DFT results

r2SCAN+rVV10 run on monoclinic Hf4Se5S3 (space group Pm, monoclinic) finished: volume per atom = 24.6 Å^3/atom
DFT (PBEsol) run on orthorhombic CaPbSn2O6 (space group Pmm2, orthorhombic) finished: volume per atom = 13.5 Å^3/atom